GdCu₁₈In₉Ga₈O₃₆ (#156) by HSE06 => calculated band gap 1.91 eV
Y₄Ge₂N (#139) by r2SCAN => heat of formation -1.15 eV atom⁻¹
LaNb₇O₁₂ (#14) by r2SCAN => V/N 12.5 Å³ per atom
Mg₂FeTi₃N₆ (#12) by r2SCAN => largest atomic magnetic moment 3.55 μB, saturation magnetic polarisation J_s 0.00 T, magnitude of the spin polarization at the Fermi level 0.00 %, magnetic energy difference ΔE = E_other − E_FM (lowest-energy other order) -34 meV per magnetic atom